Computed values

compound, symmetry, functional, result
orthorhombic MnOF, Pmn2_1, r2SCAN+U, largest local moment 3.45 μ_B; magnetization 1.41 T; spin polarization ratio at the Fermi energy (absolute value) 100 %
cubic Mg3VO4, Pm-3m, r2SCAN+U, calculated bandgap 2.16 eV
monoclinic NbOF, P2_1/c, r2SCAN, ρ 5.48 g/cc; decomposition energy (negative if stable) 110 meV/atom; energy of cohesion 6.12 eV/atom
KCu2Cl4F, P-1, r2SCAN, largest local moment 0.62 μ_B; magnetization 0.00 T